MgAl2HfN4 in P2/m
functional: PBEsol
formation energy per atom: -1.37 eV atom⁻¹

CaMg2As2 in P-3m1
functional: M11
calculated band gap Eg: 6.14 eV

InGa4Sb5 in Imm2
functional: r²SCAN+D3(BJ)
remark: doubtful: it includes the strain energy of another functional's geometry
formation energy per atom: -0.20 eV atom⁻¹

TiVS4 in P2/m
functional: LDA
net magnetization: 0.07 μB per atom

HgCd5S3Se3 in P3m1
functional: PET-OMat-S+D3(BJ) (machine-learned potential)
minimum optical phonon frequency ω_min at the Γ point (imaginary modes negative): 18.76 cm^-1

Cu2InGaSe3S in P1
functional: SevenNet-0 (machine-learned potential)
polycrystalline shear modulus in the Voigt-Reuss-Hill approximation: 17.80 GPa
VRH-averaged elastic modulus E: 48.21 GPa
Poisson's ratio (Voigt–Reuss–Hill average): 0.354
longitudinal sound velocity vl (polycrystalline): 3.879 km s⁻¹
isotropic aggregate VS: 1.843 km s⁻¹
Debye temperature ΘD from the average sound velocity: 217.1 K

Cd2SiO4 (cadmium orthosilicate) in C2/m
functional: HSE06
calculated Eg^dir: 2.501 eV

Sc2TaNbGe2 in P-4m2
functional: revTPSS
calculated band gap Eg: 0.00 eV